{"formula": "ZrHf2C3", "sg": "Fmmm", "xc": "SevenNet-l3i5 (machine-learned potential)", "average volume per atom [Å³/atom]": 12.8}
{"formula": "Mg2SnSiO6", "sg": "R3", "case": "-3% uniaxial strain along [0001]", "xc": "PBEsol", "total energy per atom referenced to zero strain [meV/atom]": 7.034, "axial stress under uniaxial loading (tensile positive) [GPa]": -7.177}
{"formula": "BaSrMo2O6", "sg": "P4/mmm", "case": "-2.4% biaxial strain in the (001) plane", "xc": "PET-OMat-S (machine-learned potential)", "average volume per atom [Å³/atom]": 13.5}
{"formula": "Ge5Si7", "sg": "P3m1", "xc": "HSE06", "calculated band-gap energy [eV]": 0.82}